First-principles data

Task: estimate the HSE06@PBE result for LiSbO2 in P4mm, no. 99 (remark: doubtful: the step to a band edge, which was taken from another method's bands, may not hold here).
Answer: calculated direct gap E_g,dir 1.762 eV

Q: What does PBEsol give for O3-lithium cobaltate?
A: The calculated direct gap E_g,dir is 1.022 eV.

Q: What does HSE06@PBE give for LiInPI in R3m, no. 160 (under an applied pressure of 1 GPa)?
A: The calculated direct gap E_g,dir is 1.620 eV.

Q: What does r²SCAN give for ScGaN2 in P3m1?
A: The calculated direct gap E_g,dir is 2.658 eV.

Experiment gives CsCl (CsCl type, Pm-3m) a band gap of 8.3 eV (mostly low-temperature values).
Task: estimate the PBEsol result for rocksalt caesium chloride.
Answer: calculated direct gap E_g,dir 4.912 eV

Q: What does HSE06 give for half-Heusler YNiBi in F-43m, no. 216?
A: The calculated direct gap E_g,dir is 1.479 eV.

Q: What does HSE06@PBE give for CdZnW2O8 in P2, no. 3 (-3% axial strain in the [010] direction)?
A: The calculated direct gap E_g,dir is 4.776 eV.

Task: estimate the HSE06 result for Li2GeWO6 in P4/m, no. 83.
Answer: calculated direct gap E_g,dir 3.608 eV

Task: estimate the LDA result for Ga2Al2P3As in Amm2, no. 38.
Answer: calculated direct gap E_g,dir 1.414 eV

Task: estimate the GLLB-SC result for GeSi4C5 in Cm, no. 8.
Answer: calculated direct gap E_g,dir 3.123 eV

Q: What does PBEsol give for a sheet of HfSn2S4Se2 (+1.2% biaxial strain in its plane)?
A: The calculated direct gap E_g,dir is 1.077 eV.

When Ga0.75Al0.25As (alloy, F-43m) is measured, the band gap is 1.81 eV (film, 300 K, direct, reflectivity).
Task: estimate the HSE06 result for luzonite AlGa3As4 in P-43m.
Answer: calculated direct gap E_g,dir 1.674 eV

Task: estimate the PBE0@PBE result for hafnium zirconate in P-4m2, no. 115.
Answer: calculated direct gap E_g,dir 7.115 eV

Q: What does PBEsol give for CuAu-ordered GaAlAs2 in P-4m2, no. 115 (biaxial ε_∥ = +2%, (001) plane)?
A: The calculated direct gap E_g,dir is 0.753 eV.

Task: estimate the PBE result for Ga7P5As2 in R3m, no. 160 (biaxial ε_∥ = -1.5%, (10-10) plane).
Answer: calculated direct gap E_g,dir 1.037 eV

Q: What does SCAN give for PbAl2HfO6 in P4/mmm?
A: The calculated direct gap E_g,dir is 3.409 eV.